Crystal; Space group; System; Method; Remark; Defect formation energy [eV]
Mg₃VO₄; No. 221; neutral point defect Vac_V, 32-atom cell, μ_i = μ_i(pure element); HSE06; doubtful: it includes the strain energy of another functional's geometry; 1.32
Ti2MnIr2CoAl2; P-4m2; neutral Ti vacancy, 32-atom cell, from the pure elements; SOGGA; doubtful: it includes the strain energy of another functional's geometry; 4.91